With RPBE//r2SCAN+rVV10, we obtain for the removal of one surface atom as NbI3(g) on I-covered Nb(110) at a coverage of 3.3 I atoms/nm², starting from the clean surface (surface area of 0.92 nm² per cell) (remark: not checked against measurements; an upper bound) a minimum removal energy over the sites sampled, any ligands coming from the surface of 7.79 eV. Calculations on an ordered monolayer of the carboxylic acid C13H26O2 (R-COOH → RCOO* + ½ H2, R = dodecyl) on bare CoSi2(111), ending in a Si-Co-Si trilayer (2-molecule cell, 4.1 molecules/nm²) with r2SCAN+rVV10 on rev-vdW-DF2 geometries (remark: not checked against measurements) yield a per-molecule reaction energy ΔE_r (from the uncoated surface and gaseous reactant, ΔE_r < 0 favorable) of -2.36 eV and a work function of the bare surface of 5.34 eV. Calculations on the reaction Rh(C2H4)2Cp(g) + 1/2 CH3OH(g) → Rh(s) + CpH(g) + 2 C2H4(g) + 1/2 HCHO(g) with CCSD(T) with measured sublimation enthalpies yield a Δ_rH(298 K) of 0.68 eV. Calculations on the gas-phase abstraction Mo((CH3)3CN)2Cl2 + CH3 → Mo((CH3)3CN)2Cl + CH3Cl with PW6B95-D3(BJ)//ωB97X-D3(BJ) (remark: the same calculation in ωB97M-V missed its lab check on transition metals' reaction enthalpies) yield a heat of reaction ΔH at 298 K of 55.3 kJ mol⁻¹. Calculations on Ru_Ta in tetragonal Ta4N3 in I4/mmm, tetragonal (vacancy-ordered rock-salt structure, lowest-energy inequivalent site) with PBEsol on r2SCAN geometries (remark: not checked against measurements) yield a solution energy of Ru relative to bulk Ru and bulk Ta of 2.37 eV. Calculations on the P21/c monoclinic phase of ZrO2 with Ba dopants on 3.12% of cation sites and W co-dopants on 3.12% (no applied stress, one SQS realization with cell contents Zr30BaWO64) with HSE06 on r2SCAN+rVV10 geometries (remark: not checked against measurements) yield a highest occupied level relative to that of the polar Pca2_1 phase, aligned at the anions of 0.06 eV and a conduction band minimum relative to that of the polar Pca21 phase (aligned at the anions) of -0.15 eV. Calculations on Pca2₁ ZrO2 with Ba on 6.25% and Ta on 12.5% of the cation sites (no applied stress, Zr26Ta4Ba2O64 quasirandom supercell (one configuration), homogeneous reversal via polar-spacer layer interchange) with r2SCAN+rVV10 yield a transition-state volume per cation of 34.86 Å³ and a calculated band gap E_g (at the transition state) of 3.8 eV. Calculations on Er_Zn in orthorhombic ordered Mg0.5Zn0.5O in Pmc2_1, orthorhombic (alloy with ordered site occupancies) with DD-RSH-CAM (remark: a further charge may be stable; this method missed its lab check) yield a most positive stable charge state of 1 e and a lowest charge state that is stable of 0.00 e. With dielectric-dependent range-separated hybrid r2SCAN, we obtain for an adsorbed F adatom on a free-standing single puckered layer of SnSe a most stable charge state for E_F at midgap of -1 e, a maximum stable charge state of 1 e and a stable charge state, min. of -1 e. Calculations on H_i-N_O in zinc oxide (N↑ − N↓ equivalent to 1 μB at q = +1 and 0 μB at q = 0, higher-lying local minimum at q = 0) with DFT-r2SCAN (remark: one charge would lose its carrier to a band) yield a total mass-weighted distortion ΔQ (+1/0) of 1.09 amu^½ Å and a largest atom displacement on changing charge state, +1/0 of 0.10 angstrom. Calculations on gaseous AgCp (name: (cyclopentadienyl)silver) with binary-encounter-Bethe (BEB) theory on G0W0 levels//ωB97X-D3(BJ) (remark: not checked against measurements) yield a ⟨σ_ion v⟩ for Maxwellian electrons at kT_e = 2 eV of 1.4e-15 m³/s, a ⟨σ_ion v⟩ for Maxwellian electrons at kT_e = 3 eV of 7.7e-15 m³/s, a ⟨σ_ion v⟩ for Maxwellian electrons at kT_e = 5 eV of 3.7e-14 m³/s and a ⟨σ_ion v⟩ for Maxwellian electrons at kT_e = 10 eV of 1.5e-13 m³/s. Calculations on the reaction H2O(g) → O(surface) + H2(g) on GaAs(110) + 0.7 O/nm² (adsorbed on the bare surface) (surface area of 1.35 nm² per cell) with RPA@PBEsol//r2SCAN+rVV10 (remark: r2SCAN+rVV10 missed its lab check on metals; a rebuilt layer, which a real surface needn't reach) yield a ΔE_r averaged over coverage from 0 to this value of 0.78 eV. Calculations on an In atom (bonded to 6 O; 3.52 Å from the defect) at an O vacancy holding one H (charge -1; as H on metal; the missing O was bonded to 2 In and 2 Zn; nearest metals Zn at 1.7 Å, In at 2.2 Å, Zn at 2.3 Å, In at 2.6 Å and Zn at 3.7 Å) in non-crystalline In–Ga–Zn oxide with [In]:[Ga]:[Zn] = 3:1:1 with LAK on r2SCAN geometries (remark: such values missed their lab check, which had only other elements; a learned potential made the glass; it may ionize in a larger cell; metals trap two of the electrons, and in HSE06 such forms are almost never as stable as charge +1; the sign means little, as η is near 1) yield a ¹¹⁵In quadrupole coupling C_Q (eQV_zz/h) of 175 MHz. Calculations on gaseous Ti(OMe)3(AsH3) (name: (arsine)trimethoxotitanium) with ωB97M-V//ωB97X-D3(BJ) (remark: not checked against measurements; a ground state's spin is unsure) yield an electron affinity (adiabatic) of 0.30 eV. With DFT-r2SCAN, we obtain for an In atom (bonded to 6 O; 2.41 Å from the defect) at an O vacancy (charge +2; the missing O was bonded to 3 In and 1 Zn; nearest metals In at 2.1 Å, In at 2.4 Å, In at 2.7 Å, Zn at 2.8 Å and Zn at 3.4 Å) in non-crystalline In–Ga–Zn oxide with [In]:[Ga]:[Zn] = 2:1:3 (remark: not checked against measurements; a learned potential made the glass; includes a lasting rearrangement of the glass; without the cell's charged background, about 0.2 eV higher per unit of positive charge; with the core hole its sign may differ) an In 1s BE shift (initial state only) vs. mean In BE of the defect-free film of 0.41 eV and an In 1s BE shift (initial state only, same atom, defective minus pristine) of 0.25 eV. Calculations on Ti_In-Mg_In in bixbyite indium oxide (charge +1, spin 1/2, on the In site with 6 O at a mean 2.18 Å and the In site with 6 O at a mean 2.19 Å, about C1 symmetry, nucleus: In with 6 O at 2.10 to 2.48 Å, 4.6 Å from the atom with the most spin) with DFT-HSE06 (remark: a lower, rearranged state exists; the isotropic part lacks core polarization) yield a smallest-magnitude principal value of the ¹¹⁵In hyperfine tensor of -77.4 MHz, an intermediate-magnitude principal value of the ¹¹⁵In hyperfine tensor of -85.1 MHz and a ¹¹⁵In HFC tensor principal value of greatest magnitude of -85.6 MHz. Calculations on F on O's site next to a vacancy of O in cubic Sc2O3 in Ia-3 (in the lowest form on its migration path) with DFT-PBEsol (remark: a rival form or path lies close; not checked against measurements) yield a lowest principal elastic dipole moment at charge +1 and E_F = E_v (positive sign: defect expands the lattice) of -0.4 eV, an intermediate principal component of the defect elastic dipole in charge state +1, Fermi energy at the valence-band maximum, positive for a defect that expands the host of 1.4 eV and a most positive principal value of the elastic dipole tensor for charge state +1, Fermi level pinned at the VBM (positive for an expansive defect) of 2.1 eV. Calculations on the etch step (*O)2Si(OH)2 + HCl(g) + H2O(g) → (*O)2SiCl(OH) + H2O(g) + H2O(g) (HCl replacing OH, with H2O as the proton's relay) on hydroxylated α-quartz SiO2(0001) surface with a geminal silanol density of 9.7 OH/nm² (surface area of 1.44 nm² per cell) with HSE06-D3(BJ)//r2SCAN+rVV10 (remark: r2SCAN+rVV10 missed its lab check on barriers; a higher saddle may lie on the way; the saddle covers only a later part of the step) yield an activation barrier relative to the adsorbed state of 1.20 eV, a transition-state energy relative to the separated reactants of 0.26 eV and an overall barrier including desorption (largest rise from any state to a later one) of 1.36 eV. With DFT-r2SCAN, we obtain for an O vacancy with 2 N in place of 2 O beside it near the interface of Al2O3 on Al0.25Ga0.75N(0001) (a-Al2O3/Al0.25Ga0.75N(0001) Ga-face, interface 1, 0.8 Å into the a-Al2O3) (remark: one site in one model; shallow levels aren't counted) an equilibrium charge state with E_F = E_VBM of Al0.25Ga0.75N of 1 e and a stable charge state at the CBM of Al0.25Ga0.75N of 0.00 e. With r2SCAN + T-matrix and Boltzmann transport, we obtain for Co_Ga in rhombohedral indium gallium zinc oxide in R3m, rhombohedral (ordered supercell, q = 0, 2 unpaired spins, defect density 1e20 cm⁻³) (remark: this method missed its lab check; leaves out scattering by the defect's spin or reorientation; the real, disordered material conducts heat much less well) a mode-averaged phonon-defect scattering rate at 0.5 THz with only the interatomic force constants (IFCs) perturbed of 0.0020 ns⁻¹, a mode-averaged phonon-defect scattering rate at 1 THz with only the interatomic force constants (IFCs) perturbed of 0.027 ns⁻¹, a mode-averaged phonon-defect scattering rate at 1.5 THz with only the interatomic force constants (IFCs) perturbed of 0.14 ns⁻¹ and a mode-averaged phonon-defect scattering rate at 2 THz with only the interatomic force constants (IFCs) perturbed of 0.43 ns⁻¹. Calculations on the reaction Zr* + F* + iPrOH(g) → Zr(OiPr)* + HF(g) at the added Zr atom (originally bonded to 6 F) on β-ZrF4(100) plus one ZrF4 formula unit (surface area of 1.54 nm² per cell) with rev-vdW-DF2//r2SCAN+rVV10 (remark: not checked against measurements) yield a ligand-uptake reaction energy of 0.10 eV. Calculations on SiH4(ads) → SiH3(ads) + H(ads) on Si-terminated TaSi2(10-12), CH3-precovered at 7.9 nm⁻² (in-plane cell area 1.53 nm²) with r2SCAN+rVV10//rev-vdW-DF2 (remark: the same calculation in rev-vdW-DF2 missed its lab check on clean surfaces' barriers; the surface itself rearranges; the layer rearranges into a higher form than its reference, and a lower one may exist; it may split as it lands; the layer has a lower arrangement that the search missed) yield a forward barrier E_a,fwd, referenced to the adsorbed reactant of 0.26 eV. Calculations on an O atom (bonded to 1 In and 2 Ga; 3.07 Å from the defect) (the lower in coupling of 2 such) at interstitial H (charge -1; as H on metal; nearest metals Ga at 1.5 Å, In at 2.3 Å, Ga at 3.2 Å, In at 3.3 Å and Ga at 3.3 Å) in amorphous In-Ga oxide (In:Ga = 1:1) with HSE06 on r2SCAN geometries (remark: such values missed their lab check; a learned potential made the glass; usually not the lowest form at this charge) yield a C_Q(¹⁷O) of 4.94 MHz. With HSE06 on r2SCAN geometries, we obtain for an O atom (neighbours Ga at 1.89 Å (which has 4 O), Zn at 1.93 Å (3 O), Zn at 2.02 Å (4 O), In at 2.59 Å (6 O); 3.14 Å from the defect) at an O vacancy holding one H (charge 0; as H on metal; the missing O was bonded to 3 In and 1 Zn; nearest metals Zn at 1.9 Å, In at 2.0 Å, In at 2.3 Å, In at 2.6 Å and Zn at 3.7 Å) in amorphous In-Ga-Zn oxide (In:Ga:Zn = 1:1:2) (remark: not checked against measurements; a learned potential made the glass; it may ionize in a larger cell; this form is never the stable one in HSE06) an A_iso(¹⁷O) of -107 MHz, a ¹⁷O hyperfine principal value (smallest in magnitude) of -98.0 MHz, a ¹⁷O hyperfine coupling A_yy (intermediate-magnitude principal value) of -98.0 MHz and a ¹⁷O hyperfine coupling A_zz (largest-magnitude principal value) of -125 MHz.